{"formula": "monoclinic NbOCl3·H2O", "sg": "P21/m, no. 11", "xc": "HSE06", "calculated minimum vertical gap between the valence and conduction bands [eV]": 4.25}
{"formula": "Na3Cu4Se4", "sg": "C2/m", "xc": "r2SCAN+rVV10", "average volume per atom [Å3/atom]": 19.2}
{"formula": "CaHfS3", "sg": "Pnma", "xc": "r2SCAN+rVV10", "mass density [g cm⁻³]": 4.91, "energy relative to competing phases [meV per atom]": 29, "E_coh [eV atom⁻¹]": 5.68}
{"formula": "KNbMoO6", "sg": "R3m", "case": "start: r²SCAN", "xc": "G0W0 from r2SCAN", "minimum direct G0W0 band gap (r2SCAN starting point) [eV]": 3.56, "minimum direct gap minus fundamental gap from G0W0 on top of r2SCAN [eV]": 0.04}
{"formula": "tetragonal PtO", "sg": "P42/mmc, no. 131", "case": "compare: mixture", "experiment": "PtO (phase not stated): band gap = 1.3 eV (anodic passive film on the metal)", "xc": "PBE", "bandgap (GGA-PBE) [eV]": 0.00}
{"formula": "monoclinic AgBi5Te8", "sg": "C2/m, no. 12", "xc": "r2SCAN+rVV10", "average volume per atom [Å3/atom]": 33.9}
{"formula": "rhombohedral Li4Br3Cl", "sg": "R-3m, no. 166", "xc": "r2SCAN+rVV10", "average volume per atom [Å3/atom]": 19.2}
{"formula": "orthorhombic Ta2W5Ru", "sg": "Fmmm, no. 69", "case": "wavelength: 633, thickness: 10", "xc": "PBE", "plasma energy (minimum over polarisation directions) [eV]": 4.65, "633 nm reflectivity [%]": 63, "plasmonic FOM (−Re ε/Im ε) at 633 nm": 0.13, "L*": 82, "CIELAB red–green component": 0.00, "yellowness (b*)": 3}